DFT results

GaRu4Sc5(101) surface (P4/mmm), 9.4 Å thin film by DFT-r2SCAN => work function 3.62 eV
MoZrGe(010) surface (Pnma), 7.1 Å thin film by DFT-PBEsol => work function 3.94 eV
Sc5SbSe4 (Immm), (100) surface, 11.0 Å film by DFT-HSE06 => work function 3.19 eV
ordered W0.25Mo0.75C(100) surface (Pmn21), 7.2 Å thin film by DFT-r2SCAN => work function 4.36 eV
Ni4IrSc5(110) surface (P4/mmm), 8.8 Å thin film by DFT-r2SCAN => work function 3.67 eV
orthorhombic Cr2B(010) surface, 5.5 Å thin film by DFT-HSE06 => work function 3.99 eV; vs experiment: Cr2B (Fddd): work function = 2.46 eV (extrapolated to 0 K from linear high-temperature dependence)
Ir8Mg, (110)-oriented film, parent-cubic {100} orientation, thickness of about 12 Å, with replacement of the outermost iridium by platinum by HISS => work function 5.35 eV
ZnPd4Sc5(101) surface (P4/mmm), 9.6 Å thin film by DFT-r2SCAN => work function 3.70 eV